silver indium telluride (P-4m2, No. 115) was studied in r2SCAN+rVV10, where its Vzz(Te) equals -29.0 ×10²¹ V/m² and its Te-site field-gradient asymmetry parameter equals 0.63.
Within r2SCAN, VRh4CuGa2 (P4/mmm, No. 123) is found to have a Vzz(V) of -6.75 ×10²¹ V/m², a V-site field-gradient asymmetry parameter of 0.00, a V NQCC (absolute value) of 8.49 MHz, a max. NQR freq. (V) of 1.82 MHz, a Vzz(Rh) of 4.72 ×10²¹ V/m² and a Rh-site field-gradient asymmetry parameter of 0.73.